Relaxed structures from a DFT study of Ni on Ga's site at the threading edge (a-type) dislocation in GaN (P63mc)

They can include metastable forms and reference structures, such as a clean host or a free molecule. Learned potentials proposed many of the starting structures, and made any amorphous part.

The defect in the dipole's cell (Ga339N340Ni, net moment 3 μB), relaxed in r2SCAN:
680
Lattice="27.1075 0 -0.0001 1.6682 27.6389 -0.0003 0 0 10.3674" pbc="T T T"
Ga 19.48 0.19 0.002
Ga 22.839 0.229 0.001
Ga 16.117 0.285 0.001
Ga 26.237 0.379 0
Ga 12.716 0.482 0.001
Ga 2.538 0.553 0
Ga 5.941 0.694 0
Ga 9.313 0.668 0
Ga 7.633 3.456 -0.001
Ga 15.436 19.962 -0.001
Ga 12.339 20.103 0
Ga 9.194 20.174 -0.001
Ni 21.115 22.328 0.045
Ga 17.554 22.563 0
Ga 19.428 25.129 0.009
Ga 22.849 25.1 0.009
Ga 16.006 25.345 0.002
Ga 26.279 25.28 0.002
Ga 2.575 25.457 0
Ga 12.62 25.533 0
Ga 5.944 25.588 -0.001
Ga 9.28 25.618 0
Ga 21.168 19.243 0.121
N 18.025 8.427 1.946
N 21.158 8.381 1.946
N 24.296 8.43 1.945
N 14.93 8.563 1.946
N 27.403 8.572 1.944
N 3.318 8.796 1.935
N 11.913 8.777 1.938
N 6.135 9.194 1.886
N 9.096 9.175 1.889
N 19.626 11.176 1.937
N 22.693 11.174 1.936
N 16.586 11.308 1.939
N 25.739 11.304 1.937
N 1.626 11.534 1.936
N 13.597 11.529 1.938
N 4.561 11.828 1.921
N 10.667 11.817 1.923
N 7.618 11.942 1.917
N 21.159 13.921 1.925
N 18.145 14.036 1.93
N 24.178 14.021 1.928
N 15.175 14.287 1.938
N 27.15 14.278 1.935
N 3.021 14.523 1.933
N 12.201 14.522 1.934
N 6.072 14.659 1.931
N 9.158 14.659 1.932
N 19.677 16.722 1.913
N 22.645 16.699 1.91
N 16.751 17.038 1.936
N 25.571 17.016 1.932
N 1.458 17.242 1.937
N 13.759 17.255 1.939
N 4.515 17.384 1.939
N 7.614 17.433 1.939
N 10.709 17.39 1.94
N 21.171 19.5 1.928
N 23.909 19.744 1.923
N 18.414 19.773 1.928
N 26.896 19.948 1.936
N 15.419 19.976 1.94
N 2.884 20.087 1.943
N 12.332 20.108 1.945
N 6.032 20.166 1.945
N 9.192 20.174 1.946
N 19.48 0.169 1.969
N 22.836 0.202 1.967
N 16.121 0.258 1.969
N 26.234 0.344 1.964
N 2.536 0.518 1.965
N 12.72 0.451 1.968
N 9.314 0.645 1.971
N 5.94 0.67 1.97
N 17.839 2.917 1.963
N 21.153 2.888 1.961
N 24.482 2.947 1.961
N 14.498 3.034 1.964
N 0.749 3.083 1.962
N 11.095 3.235 1.969
N 4.168 3.271 1.967
N 7.634 3.445 1.982
N 19.527 5.625 1.956
N 22.786 5.631 1.955
N 16.264 5.697 1.958
N 26.067 5.715 1.957
N 12.962 5.849 1.963
N 2.286 5.876 1.961
N 5.702 6.149 1.972
N 9.558 6.121 1.974
N 21.119 22.329 1.971
N 17.548 22.544 1.966
N 24.734 22.503 1.963
N 14.182 22.748 1.959
N 28.122 22.698 1.956
N 4.33 22.833 1.955
N 7.613 22.893 1.956
N 10.887 22.865 1.957
N 19.433 25.114 1.978
N 22.846 25.084 1.977
N 26.277 25.247 1.966
N 16.009 25.316 1.968
N 2.574 25.425 1.961
N 12.622 25.509 1.965
N 5.943 25.564 1.962
N 9.28 25.597 1.964
Ga 19.49 2.02 2.592
Ga 16.147 2.108 2.593
Ga 22.827 2.05 2.592
Ga 26.197 2.181 2.592
Ga 12.759 2.297 2.595
Ga 2.494 2.358 2.594
Ga 5.925 2.53 2.598
Ga 9.334 2.506 2.598
Ga 21.157 4.731 2.591
Ga 17.879 4.76 2.591
Ga 24.445 4.787 2.59
Ga 0.66 4.918 2.59
Ga 14.578 4.876 2.591
Ga 4.055 5.109 2.595
Ga 11.203 5.076 2.596
Ga 7.642 5.312 2.634
Ga 16.431 7.536 2.592
Ga 19.577 7.465 2.591
Ga 22.742 7.47 2.591
Ga 25.898 7.552 2.591
Ga 1.9 7.698 2.592
Ga 13.332 7.676 2.593
Ga 4.911 7.91 2.591
Ga 10.319 7.889 2.593
Ga 21.159 10.214 2.59
Ga 18.069 10.262 2.591
Ga 24.253 10.264 2.59
Ga 15.022 10.404 2.591
Ga 27.309 10.411 2.589
Ga 3.197 10.636 2.586
Ga 12.031 10.622 2.587
Ga 6.114 10.983 2.585
Ga 9.114 10.969 2.586
Ga 19.623 12.998 2.587
Ga 22.694 12.995 2.586
Ga 16.591 13.141 2.587
Ga 25.735 13.135 2.586
Ga 1.608 13.377 2.585
Ga 13.614 13.375 2.586
Ga 4.58 13.64 2.587
Ga 10.645 13.632 2.588
Ga 7.615 13.741 2.587
Ga 21.156 15.725 2.58
Ga 24.192 15.837 2.58
Ga 18.13 15.856 2.582
Ga 15.186 16.132 2.586
Ga 27.139 16.121 2.584
Ga 3.024 16.35 2.588
Ga 12.197 16.352 2.589
Ga 6.076 16.478 2.589
Ga 9.151 16.478 2.589
Ga 19.716 18.53 2.565
Ga 22.608 18.501 2.561
Ga 16.848 18.883 2.588
Ga 25.471 18.856 2.585
Ga 1.377 19.076 2.587
Ga 13.837 19.091 2.589
Ga 4.478 19.213 2.588
Ga 10.745 19.22 2.589
Ga 7.614 19.261 2.588
Ga 23.098 21.449 2.563
Ga 19.185 21.494 2.563
Ga 26.501 21.747 2.578
Ga 15.793 21.782 2.581
Ga 2.711 21.91 2.584
Ga 12.499 21.934 2.586
Ga 5.986 21.996 2.586
Ga 9.241 22.005 2.587
Ga 21.134 24.195 2.581
Ga 24.606 24.331 2.589
Ga 17.67 24.375 2.59
Ga 28.024 24.524 2.588
Ga 14.27 24.582 2.589
Ga 4.287 24.666 2.589
Ga 7.616 24.729 2.589
Ga 10.93 24.702 2.59
Ga 22.83 26.946 2.593
Ga 19.454 26.975 2.593
Ga 26.233 27.085 2.592
Ga 16.05 27.16 2.593
Ga 2.535 27.259 2.592
Ga 5.932 27.407 2.592
Ga 9.289 27.445 2.592
Ga 12.65 27.355 2.593
Ga 7.609 8.457 2.716
N 21.158 4.745 4.548
N 17.881 4.774 4.549
N 24.443 4.805 4.548
N 0.654 4.941 4.549
N 16.438 7.531 4.537
N 19.579 7.465 4.539
N 22.74 7.472 4.538
N 25.89 7.55 4.535
N 1.881 7.688 4.53
N 13.35 7.663 4.533
N 4.875 7.883 4.52
N 10.353 7.861 4.523
N 7.607 8.16 4.509
N 18.063 10.249 4.532
N 21.159 10.205 4.532
N 24.258 10.253 4.531
N 15.014 10.384 4.532
N 27.316 10.393 4.53
N 3.205 10.617 4.526
N 12.021 10.6 4.528
N 6.128 10.94 4.503
N 9.099 10.925 4.505
N 19.615 12.981 4.524
N 22.701 12.979 4.523
N 16.573 13.117 4.526
N 25.752 13.113 4.524
N 1.625 13.355 4.528
N 13.598 13.351 4.53
N 4.596 13.616 4.52
N 10.63 13.607 4.522
N 7.615 13.72 4.517
N 21.155 15.699 4.509
N 18.108 15.824 4.514
N 24.212 15.808 4.512
N 15.176 16.109 4.53
N 27.149 16.1 4.527
N 3.034 16.332 4.529
N 12.187 16.332 4.53
N 6.08 16.465 4.528
N 9.147 16.464 4.529
N 22.64 18.443 4.475
N 19.679 18.468 4.479
N 25.459 18.838 4.525
N 16.859 18.862 4.529
N 1.372 19.064 4.534
N 13.841 19.076 4.537
N 4.477 19.207 4.536
N 10.746 19.212 4.538
N 7.614 19.257 4.537
N 2.706 21.922 4.548
N 12.505 21.942 4.549
N 5.985 22.007 4.546
N 9.243 22.014 4.547
N 19.49 2.041 4.557
N 16.146 2.131 4.557
N 22.828 2.074 4.555
N 26.198 2.213 4.553
N 12.757 2.326 4.56
N 2.495 2.391 4.558
N 9.331 2.53 4.569
N 5.927 2.554 4.568
N 14.583 4.893 4.552
N 4.049 5.135 4.558
N 11.207 5.1 4.56
N 7.638 5.323 4.593
N 19.209 21.522 4.555
N 23.071 21.488 4.552
N 15.805 21.791 4.553
N 26.489 21.76 4.551
N 21.135 24.191 4.567
N 17.671 24.407 4.561
N 24.604 24.366 4.559
N 14.27 24.606 4.556
N 28.023 24.554 4.553
N 4.288 24.691 4.552
N 7.618 24.75 4.552
N 10.93 24.722 4.553
N 19.454 26.994 4.564
N 22.829 26.966 4.563
N 26.235 27.119 4.557
N 16.047 27.191 4.56
N 2.537 27.294 4.555
N 5.935 27.435 4.558
N 12.646 27.383 4.56
N 9.289 27.469 4.559
Ga 19.48 0.193 5.186
Ga 22.838 0.23 5.185
Ga 16.118 0.285 5.186
Ga 26.236 0.379 5.184
Ga 12.716 0.482 5.185
Ga 2.538 0.553 5.184
Ga 5.941 0.693 5.184
Ga 9.313 0.667 5.184
Ga 17.839 2.937 5.182
Ga 21.154 2.909 5.182
Ga 24.484 2.972 5.181
Ga 0.749 3.114 5.181
Ga 14.497 3.059 5.182
Ga 4.168 3.306 5.181
Ga 11.094 3.266 5.181
Ga 7.633 3.456 5.183
Ga 19.529 5.634 5.18
Ga 22.786 5.642 5.179
Ga 16.269 5.705 5.178
Ga 26.063 5.727 5.177
Ga 2.279 5.888 5.172
Ga 12.969 5.857 5.173
Ga 9.556 6.145 5.17
Ga 5.704 6.178 5.169
Ga 18.026 8.419 5.181
Ga 21.158 8.377 5.181
Ga 24.296 8.424 5.18
Ga 14.934 8.548 5.182
Ga 27.399 8.559 5.18
Ga 3.309 8.775 5.178
Ga 11.921 8.754 5.18
Ga 6.164 9.138 5.157
Ga 9.063 9.117 5.159
Ga 19.621 11.162 5.181
Ga 22.697 11.16 5.181
Ga 16.576 11.288 5.181
Ga 25.75 11.286 5.18
Ga 1.636 11.513 5.177
Ga 13.587 11.506 5.178
Ga 4.58 11.801 5.173
Ga 10.646 11.788 5.174
Ga 7.617 11.917 5.172
Ga 21.158 13.899 5.179
Ga 18.129 14.01 5.18
Ga 24.193 13.998 5.179
Ga 15.159 14.263 5.178
Ga 27.166 14.257 5.176
Ga 3.038 14.502 5.178
Ga 12.184 14.5 5.18
Ga 6.078 14.644 5.178
Ga 9.15 14.643 5.179
Ga 19.66 16.674 5.179
Ga 22.66 16.656 5.177
Ga 16.742 17.017 5.178
Ga 25.578 16.998 5.176
Ga 1.465 17.225 5.181
Ga 13.752 17.235 5.182
Ga 4.519 17.373 5.182
Ga 7.613 17.425 5.181
Ga 10.704 17.378 5.183
Ga 23.864 19.725 5.179
Ga 18.454 19.751 5.182
Ga 26.874 19.938 5.182
Ga 15.439 19.963 5.184
Ga 2.875 20.085 5.182
Ga 12.341 20.103 5.184
Ga 6.03 20.168 5.182
Ga 9.195 20.174 5.183
Ga 21.124 22.325 5.222
Ga 24.719 22.527 5.183
Ga 17.563 22.565 5.186
Ga 28.113 22.719 5.181
Ga 14.19 22.764 5.182
Ga 4.327 22.851 5.181
Ga 7.614 22.908 5.182
Ga 10.891 22.879 5.182
Ga 19.434 25.132 5.189
Ga 22.845 25.105 5.188
Ga 16.007 25.345 5.186
Ga 26.278 25.28 5.186
Ga 2.574 25.457 5.184
Ga 12.621 25.532 5.184
Ga 5.944 25.588 5.183
Ga 9.28 25.618 5.183
Ga 21.166 19.183 5.306
N 26.233 0.344 7.147
N 2.536 0.518 7.148
N 17.84 2.916 7.146
N 21.152 2.888 7.145
N 24.482 2.946 7.145
N 14.498 3.033 7.148
N 0.749 3.083 7.146
N 19.527 5.624 7.14
N 22.786 5.631 7.139
N 16.264 5.697 7.142
N 26.067 5.715 7.14
N 12.962 5.848 7.146
N 2.285 5.876 7.144
N 18.025 8.427 7.13
N 21.158 8.381 7.13
N 24.296 8.43 7.129
N 14.93 8.563 7.129
N 27.403 8.572 7.127
N 3.318 8.796 7.118
N 11.913 8.777 7.121
N 6.135 9.194 7.07
N 9.096 9.175 7.073
N 19.626 11.176 7.121
N 22.693 11.174 7.12
N 16.586 11.308 7.123
N 25.739 11.304 7.121
N 1.626 11.534 7.12
N 13.597 11.529 7.122
N 4.561 11.829 7.104
N 10.667 11.817 7.107
N 7.618 11.942 7.101
N 21.159 13.921 7.109
N 18.144 14.035 7.114
N 24.178 14.021 7.112
N 15.176 14.287 7.121
N 27.15 14.279 7.119
N 3.021 14.523 7.116
N 12.201 14.523 7.118
N 6.072 14.659 7.115
N 9.158 14.659 7.115
N 19.675 16.72 7.098
N 22.646 16.7 7.095
N 16.752 17.039 7.119
N 25.57 17.017 7.115
N 1.457 17.243 7.121
N 13.76 17.255 7.123
N 4.515 17.384 7.122
N 7.614 17.433 7.123
N 10.709 17.39 7.124
N 21.169 19.481 7.097
N 18.419 19.779 7.113
N 23.902 19.752 7.107
N 26.895 19.948 7.12
N 15.421 19.976 7.123
N 2.883 20.087 7.126
N 12.333 20.108 7.128
N 6.032 20.166 7.129
N 9.193 20.174 7.13
N 17.559 22.541 7.15
N 24.725 22.501 7.147
N 14.184 22.747 7.142
N 28.119 22.697 7.139
N 4.329 22.833 7.138
N 7.613 22.893 7.139
N 10.888 22.865 7.14
N 26.277 25.246 7.149
N 2.573 25.425 7.145
N 12.623 25.509 7.148
N 5.943 25.563 7.146
N 9.28 25.597 7.147
N 19.481 0.168 7.153
N 22.835 0.201 7.151
N 16.123 0.256 7.153
N 12.721 0.45 7.152
N 9.315 0.645 7.155
N 5.94 0.67 7.154
N 11.095 3.234 7.153
N 4.168 3.271 7.151
N 7.634 3.445 7.165
N 5.702 6.149 7.156
N 9.559 6.121 7.158
N 21.13 22.311 7.183
N 19.438 25.106 7.161
N 22.842 25.079 7.161
N 16.01 25.315 7.151
Ga 19.49 2.019 7.776
Ga 22.826 2.049 7.775
Ga 16.148 2.107 7.776
Ga 26.197 2.181 7.776
Ga 12.759 2.297 7.778
Ga 2.494 2.358 7.778
Ga 5.925 2.53 7.781
Ga 9.334 2.506 7.782
Ga 21.157 4.73 7.774
Ga 17.879 4.76 7.775
Ga 24.445 4.787 7.774
Ga 0.66 4.918 7.774
Ga 14.578 4.875 7.775
Ga 4.055 5.109 7.778
Ga 11.203 5.076 7.78
Ga 7.642 5.312 7.818
Ga 16.431 7.536 7.776
Ga 19.577 7.464 7.775
Ga 22.742 7.47 7.775
Ga 25.898 7.552 7.775
Ga 1.9 7.698 7.775
Ga 13.332 7.676 7.777
Ga 4.911 7.91 7.775
Ga 10.319 7.889 7.777
Ga 21.159 10.214 7.774
Ga 18.069 10.262 7.775
Ga 24.253 10.264 7.774
Ga 15.021 10.404 7.774
Ga 27.309 10.411 7.773
Ga 3.196 10.637 7.769
Ga 12.031 10.622 7.771
Ga 6.114 10.983 7.769
Ga 9.114 10.969 7.77
Ga 19.623 12.998 7.771
Ga 22.694 12.995 7.77
Ga 16.59 13.141 7.772
Ga 25.735 13.135 7.77
Ga 1.608 13.377 7.768
Ga 13.614 13.375 7.77
Ga 4.58 13.64 7.771
Ga 10.645 13.632 7.772
Ga 7.615 13.741 7.771
Ga 21.156 15.725 7.764
Ga 24.192 15.838 7.765
Ga 18.129 15.855 7.767
Ga 15.187 16.133 7.77
Ga 27.138 16.122 7.768
Ga 3.024 16.35 7.771
Ga 12.198 16.352 7.773
Ga 6.075 16.478 7.772
Ga 9.151 16.478 7.773
Ga 19.714 18.529 7.755
Ga 22.609 18.503 7.751
Ga 16.851 18.885 7.769
Ga 25.467 18.859 7.766
Ga 1.376 19.077 7.771
Ga 13.838 19.091 7.773
Ga 4.477 19.213 7.771
Ga 10.746 19.22 7.773
Ga 7.614 19.262 7.772
Ga 19.21 21.497 7.77
Ga 23.071 21.457 7.767
Ga 26.496 21.748 7.761
Ga 15.798 21.782 7.764
Ga 2.71 21.91 7.767
Ga 12.5 21.934 7.769
Ga 5.986 21.996 7.77
Ga 9.241 22.005 7.771
Ga 21.136 24.172 7.781
Ga 24.605 24.33 7.772
Ga 17.672 24.374 7.773
Ga 28.023 24.523 7.772
Ga 14.271 24.581 7.773
Ga 4.287 24.666 7.772
Ga 7.616 24.729 7.773
Ga 10.93 24.702 7.773
Ga 22.829 26.941 7.776
Ga 19.456 26.969 7.776
Ga 26.233 27.085 7.775
Ga 16.051 27.159 7.776
Ga 2.535 27.259 7.775
Ga 5.932 27.407 7.775
Ga 9.29 27.445 7.776
Ga 12.65 27.355 7.776
Ga 7.609 8.457 7.9
N 19.49 2.039 9.74
N 16.146 2.131 9.741
N 22.828 2.073 9.738
N 26.198 2.213 9.737
N 12.757 2.327 9.744
N 2.495 2.391 9.741
N 21.158 4.745 9.732
N 17.882 4.774 9.733
N 24.442 4.805 9.731
N 0.654 4.941 9.733
N 14.584 4.893 9.735
N 4.049 5.135 9.742
N 11.207 5.1 9.744
N 16.438 7.531 9.721
N 19.579 7.465 9.722
N 22.74 7.472 9.722
N 25.89 7.551 9.719
N 1.881 7.688 9.714
N 13.35 7.663 9.717
N 4.875 7.883 9.704
N 10.353 7.861 9.707
N 7.607 8.16 9.693
N 18.064 10.25 9.716
N 21.159 10.206 9.715
N 24.258 10.254 9.715
N 15.014 10.384 9.716
N 27.316 10.393 9.714
N 3.205 10.617 9.709
N 12.021 10.6 9.712
N 6.128 10.94 9.686
N 9.099 10.925 9.689
N 19.616 12.982 9.708
N 22.7 12.98 9.707
N 16.574 13.119 9.71
N 25.751 13.114 9.708
N 1.625 13.354 9.711
N 13.598 13.351 9.713
N 4.596 13.616 9.704
N 10.63 13.607 9.706
N 7.615 13.72 9.701
N 21.155 15.702 9.692
N 18.112 15.829 9.699
N 24.208 15.813 9.696
N 15.175 16.108 9.713
N 27.15 16.098 9.71
N 3.035 16.332 9.712
N 12.186 16.332 9.714
N 6.08 16.465 9.712
N 9.147 16.464 9.712
N 19.688 18.482 9.67
N 22.631 18.456 9.665
N 25.467 18.832 9.705
N 16.852 18.857 9.71
N 1.375 19.063 9.718
N 13.839 19.075 9.72
N 4.478 19.207 9.72
N 10.745 19.212 9.721
N 7.614 19.257 9.721
N 19.165 21.515 9.75
N 23.12 21.476 9.745
N 15.796 21.791 9.736
N 26.498 21.76 9.733
N 2.708 21.922 9.731
N 12.502 21.942 9.733
N 5.986 22.007 9.73
N 9.242 22.014 9.731
N 17.667 24.407 9.744
N 24.607 24.366 9.742
N 14.269 24.607 9.739
N 28.024 24.555 9.736
N 4.289 24.691 9.736
N 7.618 24.75 9.736
N 10.93 24.722 9.737
N 19.453 26.993 9.747
N 22.83 26.964 9.747
N 26.236 27.12 9.74
N 16.046 27.191 9.743
N 2.538 27.295 9.739
N 5.935 27.436 9.742
N 12.646 27.383 9.743
N 9.289 27.469 9.743
N 9.331 2.53 9.752
N 5.927 2.555 9.751
N 7.638 5.323 9.777
N 21.133 24.201 9.766
Ga 6.164 9.138 10.341
Ga 9.063 9.117 10.343
Ga 17.839 2.937 10.366
Ga 21.154 2.908 10.366
Ga 24.484 2.972 10.365
Ga 0.749 3.114 10.364
Ga 14.497 3.059 10.365
Ga 4.168 3.306 10.364
Ga 11.093 3.266 10.365
Ga 19.529 5.634 10.363
Ga 22.786 5.642 10.363
Ga 16.269 5.705 10.362
Ga 26.063 5.727 10.36
Ga 2.279 5.888 10.355
Ga 12.969 5.857 10.357
Ga 9.556 6.145 10.354
Ga 5.704 6.178 10.353
Ga 18.026 8.42 10.365
Ga 21.158 8.377 10.364
Ga 24.296 8.425 10.364
Ga 14.934 8.548 10.365
Ga 27.399 8.559 10.364
Ga 3.309 8.775 10.362
Ga 11.921 8.754 10.364
Ga 19.622 11.163 10.365
Ga 22.697 11.161 10.364
Ga 16.576 11.289 10.365
Ga 25.749 11.287 10.363
Ga 1.636 11.512 10.361
Ga 13.586 11.505 10.362
Ga 4.58 11.8 10.357
Ga 10.647 11.788 10.358
Ga 7.617 11.917 10.356
Ga 21.158 13.902 10.363
Ga 18.13 14.013 10.363
Ga 24.191 14.001 10.362
Ga 15.159 14.263 10.362
Ga 27.166 14.256 10.36
Ga 3.038 14.501 10.362
Ga 12.184 14.499 10.363
Ga 6.078 14.644 10.362
Ga 9.15 14.643 10.362
Ga 19.665 16.685 10.361
Ga 22.655 16.667 10.359
Ga 16.741 17.015 10.362
Ga 25.58 16.995 10.36
Ga 1.465 17.224 10.364
Ga 13.752 17.235 10.366
Ga 4.52 17.373 10.365
Ga 7.613 17.425 10.365
Ga 10.704 17.378 10.366
Ga 18.441 19.75 10.364
Ga 23.879 19.722 10.36
Ga 26.878 19.937 10.364
Ga 2.877 20.085 10.366
Ga 6.031 20.168 10.366
Ga 24.728 22.524 10.365
Ga 28.117 22.719 10.364
Ga 14.186 22.765 10.365
Ga 4.328 22.851 10.365
Ga 7.614 22.908 10.365
Ga 10.89 22.879 10.366
